PdPtAuZn (I4/mmm) by SG4 (remark: doubtful: it includes the strain energy of another functional's geometry) → heat of formation -0.3 eV/atom
Ca₄H₃F₅ (Pm, monoclinic) by SevenNet-l3i5+D3(BJ) (machine-learned potential) → Hill-averaged shear modulus GH 26.77 GPa, polycrystalline Young's modulus (Hill) 71.68 GPa, largest normal-mode wavenumber at the simulation cell's Brillouin-zone center 1298 cm-1, CaF₂–CaH₂ mixing energy (Pnma endmembers as reference) 16.47 meV per atom, Hill-averaged Poisson ratio 0.339, polycrystalline P-wave velocity 6.068 km s⁻¹
trimagnesium dibismuthide (Mg₃Bi₂), thin film exposing the (0001) face, around 14 angstroms thick, outermost bismuth swapped out for arsenic by HSE12s → valence band maximum below the vacuum level 5.8 eV
CrSnO2 (P63/mmc) by PBEsol+DMFT → largest local d moment surviving at long times in the paramagnet 2.939 μ_B, largest instantaneous d-shell moment m_inst 3.076 μ_B
Ca2AgTeO6 (P1) by HSEsol+SOC → electronic density of states near the Fermi level (within about 0.4 eV) 0.228 states/eV per atom
Hf2ZrTaS8 (C2/m) by r2SCAN+D3(BJ) → mean layer spacing 5.874 Å
VMoMnFeAl (112̄0) surface (R3m, rhombohedral), thickness t = 6.1 Å by DFT-PBEsol → surface formation energy 2.9 J m-2
BaTiAs₂O₈ (C2/m, monoclinic), germanium substituting for arsenic, on 1 of 8 sublattice sites by DFT-r2SCAN (remark: doubtful: two programs disagree under PBEsol) → substitution energy 1.2 eV
MgCu₂O₃ (010) surface (Pmmn, orthorhombic), thickness t = 4.7 Å by LDA+U → workfunction 6.2 eV
Cu6AuSn (P-6m2) by mBEEF → electronic density of states near the Fermi level (within about 0.4 eV) 0.297 states/eV per atom
TiCu9In2 (R-3m), Pb substituting for In, 1 in 8 by DFT-PBEsol → electronic density of states near the Fermi level (within about 0.4 eV) 0.521 states/eV per atom
YScAs (100) surface (P4/nmm, tetragonal), thickness t = 4.1 Å by DFT-PBEsol → workfunction 3.3 eV
SrMg₂As₂ (101̄1) surface (P3̄m1, trigonal), thickness t = 6.8 Å by DFT-HSE06 → theoretical Eg (direct) 2.181 eV
YSc₂Ag₃S₆ (P31m, trigonal) by DFT-r2SCAN → V/N 22 Å3/atom
M-fergusonite lutetium orthoniobate, gadolinium substituting for lutetium, on 1 of 4 sublattice sites by MS-B86bl → total magnetic moment per cell 7 μ_B, maximum spin magnetic moment on a single atom 6.811 μ_B
ScV₂B₆ (101̄0) surface (P6/mmm, hexagonal), thickness t = 18.1 Å by r2SCAN+D3(BJ)-ATM → surface formation energy 4.3 J m-2
La₄Au₃Ag (Pm, monoclinic), barium substituting for lanthanum (site 4 of 4), on 1 of 16 sublattice sites by DFT-HSE06 → electronic density of states near the Fermi level (within about 0.4 eV) 0.667 states/eV per atom
ZrRhAl5 (P4/mmm), neutral Rh-on-Zr antisite, 28-atom cell, from the pure elements by DFT-r2SCAN → ΔEf 1.1 eV
caesium hexafluoroplatinate(IV) (Cs₂PtF₆) (P3̄m1, trigonal), (112̄0) face, thickness t = 6.2 Å by TM → conduction band minimum below the vacuum level 2.7 eV
stannous sulfide (SnS) (P4/nmm, tetragonal), (001) face, thickness t = 17.2 Å by DFT-HSE06 → theoretical Eg (direct) 1.216 eV; vs measured: bulk SnS (orthorhombic, Pnma): smallest direct gap = 1.3 eV
SrTiO3 (Imma), Sb substituting for Ti, 1 in 6 by DFT-r2SCAN → substitution energy 6.5 eV
In₂AlPAs₂ (P3m1, trigonal), germanium substituting for aluminum (next to 1 As and 3 P), on 1 of 8 sublattice sites by DFT-HSE06 → theoretical HOMO-LUMO energy gap ΔEHL 0.000 eV
Sr3HfFe2O9 (P-3m1) by PBEsol+DMFT → largest local d moment surviving at long times in the paramagnet 3.805 μ_B, largest instantaneous d-shell moment m_inst 3.960 μ_B
ScAg₄ (110) surface (I4/m, tetragonal), thickness t = 4.6 Å by DFT-PBEsol → surface formation energy 1.4 J m-2
Ti₂Ir₂Co₂ZnAl (P4̄m2, tetragonal) by r2SCAN+rVV10 → electronic density of states near the Fermi level (within about 0.4 eV) 0.324 states/eV per atom, near-EF spin polarization 59.61 %, maximum spin magnetic moment on a single atom 1.061 μ_B
Bi2Pd (Pa-3), Pb substituting for Bi, 1 in 16 by MS-PBEl (remark: doubtful: it includes the strain energy of another functional's geometry) → substitution energy 0.2 eV
thortveitite-type dicalcium diarsenate (110) surface, thickness t = 5.5 Å by DFT-HSE06 (remark: doubtful: the cells may differ in a second way, such as a distortion that only some of them made, so their differences needn't come from the stated change) → theoretical Eg (direct) 5.530 eV
TaNb2W3 (P2/m) by DFT-PBEsol → V/N 16 Å3/atom
VIr₂Zn (P4/mmm, tetragonal), copper substituting for zinc, on 1 of 8 sublattice sites by DFT-r2SCAN → electronic density of states near the Fermi level (within about 0.4 eV) 0.713 states/eV per atom
L12 Fe₃Pt (Pm3̄m, cubic) by PBEsol+DMFT → largest local d moment surviving at long times in the paramagnet 2.273 μ_B, largest instantaneous d-shell moment m_inst 2.642 μ_B
Ta2Nb2Ru (I4/mmm), (110) surface, 4.5 Å film by vdW-DF3-opt1 (remark: doubtful: it includes the strain energy of another functional's geometry) → surface formation energy 2.7 J m-2
TaW5Mo6 (Immm), neutral Mo-on-W antisite (site 2 of 3), 24-atom cell, from the pure elements by OFR2 (remark: doubtful: it includes the strain energy of another functional's geometry) → ΔEf 0.0 eV